Simulation summary

When LuCuCoP2 [I-4m2] is calculated with DFT (r2SCAN), the ΔEf is -0.78 eV atom⁻¹.

When the neutral F interstitial in SrCu₂B₂O₆ [I4/mcm] (44-atom supercell) is calculated with r2SCAN+D3(BJ)-ATM (remark: not the ground state; doubtful: the moment doesn't fit the electron count, so bands are partly filled on this k-mesh), the net spin magnetisation per cell is 7.488 μB and the maximum site-projected spin moment is 0.799 μB.

We ran hybrid DFT (HSE06) on a substitutional As impurity at the Ag site in chalcopyrite AgAlTe₂ (1/8 substitution) and found that its calculated largest Eg near the Fermi energy is 1.598 eV and its calculated HOMO-LUMO gap is 1.598 eV. In the lab, undoped AgAlTe2 (I-42d) shows a band gap of 2.27 eV.

We ran hybrid DFT (HSE06) on a neutral Pd antisite on the Y site in Mg₃Y₃PdCuAl [P3] (pure-element reservoirs, 27-atom supercell) (remark: doubtful: it includes the strain energy of another functional's geometry) and found that its formation energy is 0.54 eV.

We ran DFT (PBEsol) on Nb₂Mn₃Al [P6₃/mmc] and found that its density of states within about 0.4 eV of the Fermi energy is 1.166 states/eV per atom, its spin polarization near the Fermi level is 40.04 %, its Hill shear modulus is 61.84 GPa, its isotropic Young's modulus in the Voigt–Reuss–Hill (VRH) scheme is 169.6 GPa, its elastic stiffness coefficient c11 is 291.7 GPa and its elastic stiffness coefficient c12 is 222.6 GPa.

We ran DFT (PBEsol) on SrMg₂AsP [Cmmm] and found that its mean atomic volume is 22.9 Å^3/atom.

When a sheet of NpOI [P4/nmm] (3 layers) is calculated with r2SCAN+D3(BJ), the cleavage energy is 0.34 J/m².

We ran DFT (r2SCAN) on MnSe [R3̄m] (remark: not the ground state; doubtful: the average over energy may be far from the value at the Fermi level itself, and can even change the other way) and found that its density of states within about 0.4 eV of the Fermi energy is 0.430 states/eV per atom.

We ran rev-vdW-DF2 on TiSnS₂Se₂ [C2/m] (remark: doubtful: it relaxed to a cell whose proportions differ from the given one's by over 8%) and found that its calculated VBM–CBM gap is 0.00 eV.

When a neutral vanadium antisite on the W site (site 3 of 3) in V₂W₃CN₄ [P3m1] (40-atom supercell) is calculated with HISS (remark: doubtful: the average over energy may be far from the value at the Fermi level itself, and can even change the other way), the density of states within about 0.4 eV of the Fermi energy is 0.307 states/eV per atom.

When an ordered LiBa₀.₅Sr₀.₅Sb(112̄0) slab [P3̄m1] (film thickness 12.1 Å) is calculated with DFT (r2SCAN), the valence band maximum below the vacuum level is 3.67 eV.

When an ordered Hf₀.₄Zr₀.₆N(001) slab [I4/mmm] (film thickness 11.3 Å) is calculated with hybrid DFT (HSE06), the density of states within about 0.2 eV of the Fermi energy is 0.279 states/eV per atom.

We ran hybrid DFT (HSE06) on a LaNiCuSi₂(100) slab [P4/nmm] (film thickness 4.1 Å) and found that its workfunction is 2.78 eV.

We ran r2SCAN+rVV10 on a substitutional Pt impurity at the Ti site in TiS [P6₃/mmc] (1/18 substitution) and found that its ΔE_sub is 3.41 eV.

We ran DFT (LDA) on a two-dimensional crystal of ordered Zr₀.₅Ti₀.₅Te₂ [C2/m] (1 layer thick) (remark: doubtful) and found that its workfunction is 5.04 eV.

When ordered In₀.₇₅Al₀.₂₅P₀.₅Sb₀.₂₅As₀.₂₅ [Cm] is calculated with DFT (r2SCAN), the mean nearest-neighbour (NN) distance of arsenic for a coordination number of 4 is 2.608 Å and the mean nearest-neighbour (NN) distance of antimony for a coordination number of 4 is 2.718 Å.